Calculations on CaPd₂Sn (Pmmn) with PBEsol yield a lowest Γ-point phonon frequency excluding acoustic modes (imaginary reported as negative) of 73.40 1/cm. Calculations on a Bi atom occupying a Si lattice site (BiSi) in Pt₅PbSi (P4/mmm) (1 out of 4) with MACE-MPA-0 (machine-learned potential) yield an energy of substitution of 3.59 eV. Calculations on a Pb atom occupying an Al lattice site (PbAl) (5-fold site) in Ba₂MgAl₃Ge₄ (C222) (1 out of 9) with PET-OMAD-S (machine-learned potential) yield an energy of substitution of 0.82 eV. With r²SCAN-L, we obtain for the (010) surface of GaAl2P2Sb (Cm) (8.0 Å film) an E_vac − E_CBM of 4.08 eV. Calculations on HfSc₅Ru₈In₂ (P2/m) with PET-OMat-S (machine-learned potential) yield an incompressibility of 151 GPa. With RS-DDH, we obtain for silver thioarsenate (Ag₃AsS₄) (I4̄2m) a theoretical largest energy gap near the Fermi level of 1.400 eV and a theoretical highest occupied to lowest unoccupied eigenvalue gap of 1.400 eV. With PBEsol, we obtain for a (100)-oriented surface of LaSnO (P4/nmm) (10.1-Å-thick slab) a surface energy γ of 0.77 J/m2. Calculations on a (112̄0)-oriented surface of Ti₄InC₂P (P6̄m2) (4.7-Å-thick slab) with r²SCAN yield a surface energy γ of 2.32 J/m2.